{"compound": "rhombohedral NbBSe", "space_group": "R3̄m, no. 166", "system": "uniaxial strain ε = -0.75% along [11̄00]", "method": "v2-sregTM", "density of states within about 0.2 eV of the Fermi level [states/eV per atom]": 0.230}
{"compound": "CsRbBr2F2", "space_group": "I4mm", "method": "PBEsol", "volume [Å³ per atom]": 28.2}
{"compound": "monoclinic NbAu₄", "space_group": "C2/m, no. 12", "method": "PBEsol", "bulk modulus [GPa]": 190}
{"compound": "tetragonal Cd₂HgZnTe₄", "space_group": "P4̄m2, no. 115", "method": "Stillinger-Weber (force field)", "elastic constant C44 [GPa]": 20.59, "Poisson's ratio (Hill average)": 0.321, "longitudinal speed of sound in a polycrystal [km/s]": 3.291, "transverse speed of sound in a polycrystal [km/s]": 1.691, "elastic Debye temperature [K]": 176.8}
{"compound": "tetragonal TiPd₂", "space_group": "I4/mmm, no. 139", "system": "-3% strain along the [001] axis, no transverse cell relaxation", "method": "HSE06", "lowest optical phonon at the zone centre (negative if imaginary) [cm⁻¹]": 152.5}
{"compound": "orthorhombic CdZn₃SeTe₃", "space_group": "Pmm2, no. 25", "method": "r2SCAN", "hole mass (harmonic mean over directions) [m_e]": 0.243}
{"compound": "tetragonal Na₂CuAsS₄", "space_group": "I4̄2m, no. 121", "system": "at the lattice parameters of Na₂CuSbS₄", "method": "PET-OMat-S (machine-learned potential)", "remark": "without LO-TO splitting", "highest zone-center phonon frequency [cm⁻¹]": 345}
{"compound": "monoclinic YSeO₃F", "space_group": "P2₁/m, no. 11", "system": "uniaxial strain ε = -0.75% along [100]", "method": "SCAN0", "theoretical smallest direct gap [eV]": 6.531}